Simulation summary

| Formula | Symmetry | Method | Normalized volume derivative of the magnetic moment, (V/M)(dM/dV) | K [GPa] |
|---|---|---|---|---|
| La₂Y₂Ag | I4/mmm | DFT-r2SCAN | 0.53 | 39.6 |
| ordered Hf₀.₂₅Zr₀.₇₅Mn₂ | R3m | DFT-r2SCAN | 1.43 | 78.1 |
| Ca₅Sb₃ | P6₃/mcm | r²SCAN+rVV10 | -0.19 | 38.5 |
| HfMn₂Ga₅ | I4/mmm | DFT-r2SCAN | 1.16 | 98.7 |
| La₂NiN₃ | Immm | DFT-r2SCAN | 0.38 | 154 |
| Ni₂RuIrAl₄ | R3̄m | DFT-r2SCAN | 5.87 | 200 |
| NbV₂Ga | P4/mmm | DFT-r2SCAN | 1.99 | 138 |
| Mn₂RhSe₄ | Cm | DFT-r2SCAN | 0.36 | 58.1 |